DFT results

zinc-blende silicon carbide, Co dopant on a Si site, 3C polytype, charge -2, spin 3/2, about Td symmetry, nucleus: Co with 4 C at 2.02 Å, part of the defect and with the most spin
functional: PBEsol on HSE06 geometries
remark: transition-metal guests' couplings missed their lab check; the orbital term is left out, and may be large
A_iso(⁵⁹Co): -37.3 MHz
anisotropic ⁵⁹Co hyperfine parameter b (A∥ = a + 2b): 0.00 MHz

hafnon (hafnium orthosilicate), Co dopant on a Hf site, charge 0, spin 5/2, about Cs symmetry, nucleus: Co with 6 O at 1.98 to 2.12 Å, part of the defect and with the most spin
functional: HSE06
remark: transition-metal guests' couplings missed their lab check; the orbital term is left out, and may be large
A_iso(⁵⁹Co): -142 MHz
anisotropic ⁵⁹Co hyperfine parameter b (A∥ = a + 2b): 34.6 MHz

HZO (Pc, no. 7), Co dopant on a Hf site, polar orthorhombic phase, Hf and Zr in alternate (001) planes, charge 0, spin 5/2, about C1 symmetry, nucleus: Co with 6 O at 1.96 to 2.09 Å, part of the defect and with the most spin
functional: PBEsol on HSE06 geometries
remark: transition-metal guests' couplings missed their lab check; a lower, rearranged state exists; the orbital term is left out, and may be large
A_iso(⁵⁹Co): -112 MHz
anisotropic ⁵⁹Co hyperfine parameter b (A∥ = a + 2b): 11.2 MHz

zinc-blende GeSi, Co dopant on a Si site, an ordered alloy, charge -2, spin 3/2, about Td symmetry, nucleus: Co with 4 Ge at 2.36 Å, part of the defect and with the most spin
functional: PBEsol on HSE06 geometries
remark: transition-metal guests' couplings missed their lab check; the orbital term is left out, and may be large
A_iso(⁵⁹Co): -30.6 MHz
anisotropic ⁵⁹Co hyperfine parameter b (A∥ = a + 2b): 0.00 MHz